First-principles data

NpOI (P4/nmm) by DFT (r2SCAN) => cohesive energy 5.55 eV/atom